Calculated properties

According to MS-B86bl, TiNbMoAl2 (P-1) (remark: doubtful: it includes the strain energy of another functional's geometry) has a heat of formation of -0.25 eV atom⁻¹.